First-principles data

Calculations on the (112̄0) RhCo surface [P6̄m2] (5.2 Å thick) with GGA-PBEsol yield a mean distance to the nearest neighbour of 2.435 Å, a distance between the film's outermost nuclei of 3.947 Å and a shortest distance between two atoms of 2.387 Å. With GGA-PBEsol, we obtain for the (010) ZrRuSi₂ surface [Pmc2₁] (21.2 Å thick) a mean distance to the nearest neighbour of 2.492 Å, a distance between the film's outermost nuclei of 20.08 Å and a shortest distance between two atoms of 2.391 Å. With GGA-PBE, we obtain for the (112̄0) LiYNCl surface [R3m] (7.0 Å thick) a mean distance to the nearest neighbour of 2.188 Å, a distance between the film's outermost nuclei of 5.794 Å and a shortest distance between two atoms of 2.017 Å. With GGA-PBEsol, we obtain for the (110) surface of CoAl7 [P2/m] (9.6 Å film) a mean distance to the nearest neighbour of 2.527 Å, a distance between the film's outermost nuclei of 7.842 Å and a shortest distance between two atoms of 2.389 Å. With GGA-PBE, we obtain for the (010) Sn₂GeSeTe₂ surface [P2₁/m] (4.3 Å thick) a mean distance to the nearest neighbour of 2.790 Å, a distance between the film's outermost nuclei of 2.349 Å and a shortest distance between two atoms of 2.575 Å. With rev-vdW-DF2, we obtain for an isolated sheet of tetragonal iron monotelluride (3-layer slab) a mean distance to the nearest neighbour of 2.560 Å, a height between the outermost atoms of 16.81 Å and a mean spacing of the layers of 6.565 Å. With GGA-PBE, we obtain for the (001) tin(IV) sulfide surface [Fd3̄m] (5.3 Å thick) a mean distance to the nearest neighbour of 2.496 Å, a distance between the film's outermost nuclei of 3.006 Å and a shortest distance between two atoms of 2.481 Å. With r²SCAN, we obtain for the (110) surface of rock-salt SnSe [Fm-3m] (8.4 Å film) a mean distance to the nearest neighbour of 2.766 Å, a distance between the film's outermost nuclei of 6.715 Å and a shortest distance between two atoms of 2.765 Å. With GGA-PBEsol, we obtain for hafnium titanate [Pc] a mean distance to the nearest neighbour of 1.914 Å and a β of the conventional cell of 96.79 °. Calculations on the (112̄0) Cd₂Zn₂SeTe₃ surface [R3m] (4.4 Å thick) with GGA-PBE yield a mean distance to the nearest neighbour of 2.605 Å, a distance between the film's outermost nuclei of 3.030 Å and a shortest distance between two atoms of 2.591 Å. With GGA-PBEsol, we obtain for the (110) Cs₂Ga₂Br₃Cl₃ surface [Fmm2] (15.0 Å thick) a mean distance to the nearest neighbour of 2.698 Å, a distance between the film's outermost nuclei of 14.86 Å and a shortest distance between two atoms of 2.280 Å. Calculations on the (111) surface of L12 PtNi3 [Pm-3m] (10.6 Å film) with GGA-PBE yield a mean distance to the nearest neighbour of 2.547 Å, a distance between the film's outermost nuclei of 8.460 Å and a shortest distance between two atoms of 2.517 Å. With GGA-PBEsol, we obtain for a (100)-oriented film of AlCu (thickness ~9 Å, Ti replacing the outermost Al atoms) a mean distance to the nearest neighbour of 2.467 Å, a height between the outermost atoms of 7.443 Å and a distance from a replaced site to the nearest atom of the rest of the film of 2.509 Å. With GGA-PBE, we obtain for the (10-10) surface of TiO [P-62m] (16.0 Å film) a mean distance to the nearest neighbour of 2.023 Å, a distance between the film's outermost nuclei of 14.09 Å and a shortest distance between two atoms of 1.973 Å. With GGA-PBE, we obtain for the (010) surface of CaF2 [Pnma] (5.5 Å film) a mean distance to the nearest neighbour of 2.217 Å, a distance between the film's outermost nuclei of 5.147 Å and a shortest distance between two atoms of 2.153 Å. With GGA-PBEsol, we obtain for the (001) Co₂Pd surface [Immm] (7.9 Å thick) a mean distance to the nearest neighbour of 2.457 Å, a distance between the film's outermost nuclei of 6.283 Å and a shortest distance between two atoms of 2.454 Å. With GGA-PBEsol, we obtain for the (112̄0) AuAg surface [R3̄m] (8.6 Å thick) a mean distance to the nearest neighbour of 2.793 Å, a distance between the film's outermost nuclei of 7.135 Å and a shortest distance between two atoms of 2.767 Å. Calculations on an isolated sheet of HfSnTeSSe₂ with GGA-PBE yield a mean distance to the nearest neighbour of 2.661 Å, a height between the outermost atoms of 3.550 Å, a lattice constant a of 7.669 Å, a lattice constant b of 7.678 Å, a mean distance from S to its 3 nearest neighbours of 2.597 Å and a mean distance from Te to its 3 nearest neighbours of 2.982 Å. Calculations on a (111) film of Cr (about 7 Å thick, with Mo for the outermost Cr) with GGA-PBEsol yield a mean distance to the nearest neighbour of 2.398 Å, a height between the outermost atoms of 6.462 Å and a distance from a replaced site to the nearest atom of the rest of the film of 2.408 Å. With PBE+D3(BJ), we obtain for a sheet of SbVN2Cl2 [R3m] (2 layers) a mean distance to the nearest neighbour of 2.242 Å, a height between the outermost atoms of 15.44 Å and a mean spacing of the layers of 9.197 Å. With GGA-PBEsol, we obtain for the (112̄0) CSi₃ surface [R3m] (6.7 Å thick) a mean distance to the nearest neighbour of 1.986 Å, a distance between the film's outermost nuclei of 6.464 Å and a shortest distance between two atoms of 1.831 Å. Calculations on the (112̄0) CuPt-ordered InGaSb₂ surface (6.7 Å thick) with GGA-PBEsol yield a mean distance to the nearest neighbour of 2.692 Å, a distance between the film's outermost nuclei of 5.171 Å and a shortest distance between two atoms of 2.633 Å. With DFT-LDA, we obtain for the (112̄0) RuCuAl₄ surface [R3̄m] (6.1 Å thick) a mean distance to the nearest neighbour of 2.442 Å, a distance between the film's outermost nuclei of 4.207 Å and a shortest distance between two atoms of 2.424 Å. With GGA-PBE, we obtain for the (100) surface of SrAg2Si2 [I4/mmm] (6.6 Å film) a mean distance to the nearest neighbour of 2.615 Å, a distance between the film's outermost nuclei of 4.654 Å and a shortest distance between two atoms of 2.294 Å. Calculations on the (112̄0) In₂NSb surface [R3m] (3.9 Å thick) with GGA-PBEsol yield a mean distance to the nearest neighbour of 2.254 Å, a distance between the film's outermost nuclei of 3.295 Å and a shortest distance between two atoms of 2.071 Å. Calculations on the (001) surface of scheelite-type NaO4I [I41/a] (5.9 Å film) with r²SCAN yield a mean distance to the nearest neighbour of 1.879 Å, a distance between the film's outermost nuclei of 4.948 Å and a shortest distance between two atoms of 1.769 Å. With GGA-PBEsol, we obtain for the (001) FeTi₂S₄ surface [C2/m] (5.1 Å thick) (remark: doubtful) a mean distance to the nearest neighbour of 2.238 Å, a distance between the film's outermost nuclei of 4.436 Å and a shortest distance between two atoms of 2.201 Å. With GGA-PBEsol, we obtain for the (112̄0) molybdenum monophosphide surface [P6̄m2] (8.0 Å thick) a mean distance to the nearest neighbour of 2.399 Å, a distance between the film's outermost nuclei of 6.651 Å and a shortest distance between two atoms of 2.368 Å. Calculations on the (001) surface of Hf2NbN3 [Immm] (4.7 Å film) with GGA-PBEsol yield a mean distance to the nearest neighbour of 2.165 Å, a distance between the film's outermost nuclei of 2.995 Å and a shortest distance between two atoms of 2.157 Å. With GGA-PBEsol, we obtain for the (100) rutile-type silicon dioxide surface (14.7 Å thick) a mean distance to the nearest neighbour of 1.748 Å, a distance between the film's outermost nuclei of 14.39 Å and a shortest distance between two atoms of 1.692 Å. Calculations on the (10-10) surface of cinnabar (HgS) [P3221] (4.8 Å film) with GGA-PBEsol yield a mean distance to the nearest neighbour of 2.485 Å and a shortest distance between two atoms of 2.485 Å. With GGA-PBE, we obtain for the (100) CaBe₂Ge₂ surface [P4/nmm] (8.1 Å thick) a mean distance to the nearest neighbour of 2.467 Å, a distance between the film's outermost nuclei of 6.404 Å and a shortest distance between two atoms of 2.276 Å.